DFT results

Compound, Symmetry, System, Method, Remark, Result, measured
silver aluminum sulfide, "Pna21, No. 33", -, PBEsol, -, calculated smallest direct gap 1.978 eV, "AgAlS2 (chalcopyrite, I-42d): band gap = 3.13 eV"
Mg2K2Si2O7, "P-31m, No. 162", -, PBEsol, -, calculated band gap 5.1 eV, -
SnZnCa, "P4/nmm, No. 129", -, PET-OMAD-S (machine-learned potential), -, shear modulus (Hill average) 24.40 GPa; Young's modulus (Hill average) 62.42 GPa; elastic constant C11 79.46 GPa; elastic constant C12 25.38 GPa; elastic constant C13 34.33 GPa; elastic constant C33 76.54 GPa, -
magnesium metastannate, "P21/m, No. 11", uniaxial strain ∥ [010]: -1.6%, rigid-ion Morse (force field), without LO-TO splitting, highest zone-center phonon 784 cm-1, -
Pt5NiTi, "P4/mmm, No. 123", -, WC, -, magnetic moment 0.2 μB/atom, -
PNO2F6, "C2/m, No. 12", -, SevenNet-l3i5+D3(BJ) (machine-learned potential), doubtful: it relaxed to a cell whose proportions differ from the given one's by over 8%, volume 12 Å³/atom, -
Ti4PtAg, Cmmm, -, r2SCAN, -, formation energy -0.4 eV/atom, -
TiNbCN, P4mm, -, MACE-MPA-0 (machine-learned potential), without LO-TO splitting, highest zone-center phonon 643 cm-1, -
scandium dioxide, "C2/m, No. 12", "uniaxial [100] strain of +3%, laterally clamped", BLYP, without LO-TO splitting, highest zone-center phonon 811 cm-1, -
GaInCdSiO6, "R3, No. 146", -, HLE16, -, electron effective mass 0.30 m_e, -
ordered GaTe0.5S0.5, "P63mc, No. 186", -, MACE-MPA-0+D3(BJ) (machine-learned potential), -, volume 26 Å³/atom, -
ZnMgCdTe3, "Cc, No. 9", -, GW (G0W0@r2SCAN), -, calculated band gap 2.6 eV, -
WMoSc2Mg2O8, "C2/m, No. 12", under 5 GPa, HSE06, not the ground state, magnetic moment 0.0 μB/atom, -
Hg4CaS3Te2, "R3m, No. 160", -, r2SCAN+rVV10, -, calculated band gap 0.0 eV, -
OsTaP, "P-62m, No. 189", -, r2SCAN, -, calculated band gap 0.0 eV, -
SnSi4Ge5, R3m, -, PBEsol, -, formation energy 0.1 eV/atom, -